Calculated properties

When an As–F defect pair (As_Si–F_i) in low quartz (SiO2) (charge -1, spin 1/2, about C1 symmetry, nucleus: O with 2 Si at 1.61 to 1.63 Å, 4.24 Å from the atom with the most spin) is calculated with PBEsol on HSE06 geometries (remark: this charge is never the stable one), the isotropic part of the ¹⁷O hyperfine tensor is -4.92 MHz, the anisotropic ¹⁷O hyperfine coupling constant b (A∥ = a + 2b) is -2.40 MHz, the ¹⁷O quadrupolar coupling constant CQ is -4.45 MHz and the spin density integrated over the atom's Voronoi cell is 0.014 electrons.
When a substitutional Ta impurity at the Hf site (Ta_Hf) in monoclinic HfO2 (charge -1, spin 1, about C1 symmetry, nucleus: O with 3 Hf at 2.13 to 2.23 Å and 1 Ta at 2.21 Å, 2.21 Å from the atom with the most spin) is calculated with PBEsol on HSE06 geometries, the isotropic part of the ¹⁷O hyperfine tensor is 2.22 MHz, the anisotropic ¹⁷O hyperfine coupling constant b (A∥ = a + 2b) is -2.11 MHz, the ¹⁷O quadrupolar coupling constant CQ is -1.07 MHz and the spin density integrated over the atom's Voronoi cell is 0.078 electrons.